Computed values

When the gas-phase protolysis Ru(C2H5)Cp(CO)2 + CH3OH → Ru(CH3O)Cp(CO)2 + C2H6 is calculated with r2SCAN-D4//ωB97X-D3(BJ) (remark: the same calculation in ωB97M-V missed its lab check on transition metals' reaction enthalpies), the ΔH_rxn at 298 K is -1.4 kJ/mol.
We ran RPBE//rev-vdW-DF2 on the reaction Rh(acac)* → Rh(CH3C(O)CHC(CH2)O)* + H* on Rh(211) (acac: acetylacetonate) and found that its activation energy from the adsorbed reactant is 0.55 eV.
When an In atom (bonded to 6 O; 3.91 Å from the defect) at interstitial H (charge +1; as a hydroxyl; nearest metals In at 2.7 Å, In at 2.8 Å, In at 2.8 Å, In at 3.0 Å and In at 3.0 Å) in a-In-Ga-O (cation ratio In:Ga = 3:1) is calculated with r²SCAN (remark: such values missed their lab check, which had only other elements; a learned potential made the glass; includes a lasting rearrangement of the glass), the ¹¹⁵In NQCC (C_Q) is -180 MHz and the quadrupolar asymmetry parameter ηQ is 0.85.
When an As interstitial in B1 magnesia (in the most stable geometry along its diffusion pathway) is calculated with r²SCAN (remark: not checked against measurements), the trace of the relaxation volume tensor for q = +3, EF at the VBM is 33.9 Å^3 and the relaxation volume (charge state +3, electron reservoir at the CBM) is 63.3 Å^3.